Q: What does r²SCAN give for Al1 Ba2 Ge1 (space group P2_1/m, #11)?
A: The convex hull distance ΔE_hull is 48 meV atom⁻¹, the cohesion energy is 3.39 eV atom⁻¹, the DOS at the Fermi level is 0.08 per eV per atom, the band-structure Sommerfeld coefficient γ_band is 0.72 mJ/(mol K²) and the D_calc is 4.39 g/cm³.

Task: estimate the r2SCAN+rVV10 with HSE06 band edges result for a Bi2Te2Se(0001) [R-3m]/HfSe3(001) [P2_1/m] junction (remark: this method missed its lab check).
Answer: valence band offset E_v(Bi2Te2Se) − E_v(HfSe3) 0.28 eV and conduction band offset E_c(Bi2Te2Se) − E_c(HfSe3) -0.29 eV

Q: What does r2SCAN with HSE06 band edges give for V on Zn's site in La2ZnTiO6 (space group P21/c) (remark: further charges may be stable)?
A: The ZPL (e⁻ capture at q = +3) is 2.62 eV, the E_rel (e⁻ capture at q = +3) is 0.81 eV, the average vibrational quantum for electron capture by a centre of charge +3 is 71 meV, the lower bound on the HR factor for electron capture at charge +3 is 11.4, the classical energy barrier to non-radiative electron capture by the defect in charge state +3 is 1.01 eV and the peak photon energy emitted if electron capture by the +3 charge state is radiative is 1.81 eV.

Task: estimate the r2SCAN+rVV10 result for Ba4 I1 P2 (space group R-3m, #166).
Answer: DOS at the Fermi level 0.12 per eV per atom and band-structure Sommerfeld coefficient γ_band 2.03 mJ/(mol K²)

Q: What does r2SCAN with HSE06 band edges give for Mg_Sc in O3 Sc1 Y1 (space group Ibca, #73) (8b site (0.25, 0.25, 0.25))?
A: The E_rel (e⁻ capture at q = 0) is 1.15 eV.

Task: estimate the r²SCAN result for Cs2 Ni2 S4 U1 (space group C2/m, #12).
Answer: mean Bader charge on cesium atoms 0.78 e, mean Bader charge on nickel atoms 0.47 e, mean Bader charge on uranium atoms 2.00 e and mean Bader charge on sulfur atoms -1.12 e

Task: estimate the r²SCAN result for Ca1 Ga1 Pt1 Y1 (space group Amm2, #38).
Answer: electric field gradient V_zz at Pt 33.2 ×10²¹ V/m² and EFG asymmetry (Pt) 0.69

Q: What does AM05 give for Co2 Ga1 V1 (space group Fm-3m, #225)?
A: The spin moment per Co atom is 0.00 μ_B and the spin moment per V atom is 0.00 μ_B.

Task: estimate the r²SCAN result for LaMoO4Br (space group Pc).
Answer: hole polaron effective mass 4.3 mₑ

Task: estimate the r2SCAN with HSE06 band edges result for Sr_i in Ca1 Si1 Sr1 (space group Pnma, #62) (in the growth environment that most promotes this defect) (remark: further charges may be stable).
Answer: defect formation energy of the +2 charge state for E_F at the valence band edge 1.33 eV and defect formation energy of the +1 charge state for E_F at the valence band edge 2.16 eV

Task: estimate the r²SCAN result for a neutral Sn vacancy in Cu5Sn2S7 (space group C2) (Sn-rich) (remark: ends as Cu on Sn's site beside a vacancy of Cu).
Answer: defect formation enthalpy ΔH_f 2.3 eV

Q: What does r2SCAN+rVV10 give for the TaN(10-10) [P-62m]/KMnF3(111) [Pm-3m] interface (remark: this method failed a lab check: work of separation)?
A: The ideal work of separation is 1.93 J/m2.

Q: What does r²SCAN give for Ga1 Pt2 Si2 (space group P6_3/mmc, #194)?
A: The electric field gradient V_zz at Pt is -15.7 ×10²¹ V/m² and the EFG asymmetry (Pt) is 0.00.

Task: estimate the r²SCAN result for the 197Au Mössbauer spectrum of Rb2K4AuO (space group P1).
Answer: nuclear quadrupole splitting of Au 0.27 mm/s, electric field gradient V_zz at Au 2.38 ×10²¹ V/m² and EFG asymmetry (Au) 0.60

Q: What does r2SCAN+U give for MnPO4·H2O (space group C2/c, #15) (300 K)?
A: The v_median of heat carriers along the axis of smallest κ is 1.9 km/s and the median τ_ph (heat carriers, lowest-κ direction) is 7.8 ps.

Task: estimate the r²SCAN result for Au1 C2 Zr3 (space group P6_3/mmc, #194).
Answer: 44 component of the elastic stiffness tensor in Voigt notation 59.8 GPa

Task: estimate the r2SCAN with spin–orbit coupling result for Cr1 Rh6 Zn1 (space group P4/mmm, #123).
Answer: Cr orbital magnetic moment (spin quantization axis along c) 0.020 μ_B and orbital moment of Cr for a-axis magnetisation 0.017 μ_B

Q: What does r2SCAN with spin–orbit coupling give for hole carriers in In1 S1 (space group P-6m2, #187)?
A: The thermopower at 300 K for a doping level of 1e+21 cm⁻³ is 29 μV K⁻¹.

Task: estimate the HSE06 with spin–orbit coupling result for hole carriers in F6 Ni1 Rb2 (space group Fm-3m, #225) (remark: The holes are so heavy that they may hop rather than move in bands, which the calculation assumes).
Answer: thermopower at 300 K for a doping level of 1e+18 cm⁻³ 866 μV K⁻¹, thermopower at 300 K for a doping level of 1e+19 cm⁻³ 668 μV K⁻¹, thermopower at 300 K for a doping level of 1e+20 cm⁻³ 469 μV K⁻¹ and thermopower at 300 K for a doping level of 1e+21 cm⁻³ 270 μV K⁻¹

Q: What does r²SCAN give for FeCoSi (space group P-3m1)?
A: The iron 3d density of states at the Fermi energy per eV per iron atom is 0.21, the cobalt 3d density of states at the Fermi energy per eV per cobalt atom is 0.18 and the silicon 3p density of states at the Fermi energy per eV per silicon atom is 0.16.

Q: What does r2SCAN+rVV10 with HSE06 band edges give for a PbS(100) [Fm-3m]/SrTe(100) [Fm-3m] junction (remark: this method missed its lab check)?
A: The conduction band offset E_c(PbS) − E_c(SrTe) is -1.45 eV.

Q: What does r2SCAN with HSE06 band edges give for a substitutional vanadium impurity at the Y site in O4 Sr1 Y2 (space group Fd-3m, #227)?
A: The transition level ε(+1/+2) measured from the VBM is 2.22 eV, the transition level ε(+1/+2) measured down from the CBM is 3.05 eV, the transition level ε(0/+1) measured from the VBM is 3.09 eV, the transition level ε(0/+1) measured down from the CBM is 2.19 eV, the transition level ε(-1/0) measured from the VBM is 4.11 eV and the transition level ε(-1/0) measured down from the CBM is 1.16 eV.

Q: What does r2SCAN with HSE06 band edges give for Sb_Ge in Ag2 Ge1 O3 (space group P2_12_12_1, #19) (in equilibrium with the host's decomposition products)?
A: The defect formation energy of the +1 charge state for E_F at the valence band edge is 0.90 eV, the defect formation energy of the 0 charge state for E_F at the valence band edge is 2.12 eV and the defect formation energy of the -1 charge state for E_F at the valence band edge is 3.50 eV.

Q: What does r2SCAN with spin–orbit coupling give for Pd1 Pt8 Rh4 (space group C2/m, #12)?
A: The Pd orbital moment for magnetization along [4 0 −1] is 0.012 μ_B and the palladium orbital moment m_orb for the [0.52 0 1] spin direction is -0.003 μ_B.